Computed values

[r2SCAN+D3(BJ)] Pd2Sn3 [P63/mmc], -1.5% biaxial strain in the (10-10) plane: average DOS within approximately ±0.2 eV of the Fermi level = 0.293 states/eV per atom, energy relative to the unstrained structure = 4.211 meV/atom, avg. in-plane stress (+ = tension) = -2.022 GPa
[r2SCAN+rVV10] Sn2Mo5V [P-4m2, no. 115]: average DOS within approximately ±0.2 eV of the Fermi level = 0.561 states/eV per atom
[WC] Ni5Pd [P4/mmm], spins ferromagnetic: average DOS within approximately ±0.2 eV of the Fermi level = 1.681 states/eV per atom, spin polarisation of the electronic states near the Fermi level = -78.03 %, highest spin moment of any atom = 0.697 μ_B
[HSE06+D3(BJ)] Nb2Se [P4/nmm, no. 129], under biaxial strain of +2% in the (001) plane: average DOS within approximately ±0.2 eV of the Fermi level = 0.408 states/eV per atom, energy relative to the unstrained structure = 16.63 meV/atom, avg. in-plane stress (+ = tension) = 7.796 GPa
[r2SCAN+SOC] BaSrMg2In6 [C222], -1.5% biaxial strain in the (001) plane: average DOS within approximately ±0.2 eV of the Fermi level = 0.284 states/eV per atom
[BLYP] MoZnN2 [P63mc, no. 186]: average DOS within approximately ±0.2 eV of the Fermi level = 0.038 states/eV per atom
[r²SCAN] NbAl2BaO6 [I-42m, no. 121], external pressure of 4 GPa: average DOS within approximately ±0.2 eV of the Fermi level = 0.429 states/eV per atom
[GGA-PBEsol] NiV [R-3m, no. 166]: average DOS within approximately ±0.2 eV of the Fermi level = 1.036 states/eV per atom, Fermi velocity averaged over the Fermi surface = 3.676 10⁵ m/s, relative energy E_rel vs. the CsCl-type polymorph = -49.93 meV/atom
[HSE03] Fe4PtPdNi2 [Cmmm], at 10 GPa: average DOS within approximately ±0.2 eV of the Fermi level = 0.440 states/eV per atom, spin polarisation of the electronic states near the Fermi level = -55.81 %, highest spin moment of any atom = 3.246 μ_B
[r²SCAN] rock-salt HgTe [Fm-3m, no. 225], external pressure of 2 GPa: average DOS within approximately ±0.2 eV of the Fermi level = 0.556 states/eV per atom, Fermi velocity averaged over the Fermi surface = 8.157 10⁵ m/s
[v2-sregTM] PbSnMn [Ima2, no. 46]: average DOS within approximately ±0.2 eV of the Fermi level = 0.574 states/eV per atom, spin polarisation of the electronic states near the Fermi level = 1.85 %, highest spin moment of any atom = 2.799 μ_B
[WC] rock-salt CdO, under biaxial strain of -1% in the (110) plane: average DOS within approximately ±0.2 eV of the Fermi level = 0.214 states/eV per atom, Fermi velocity averaged over the Fermi surface = 2.274 10⁵ m/s, energy relative to the unstrained structure = 1.983 meV/atom, avg. in-plane stress (+ = tension) = -2.506 GPa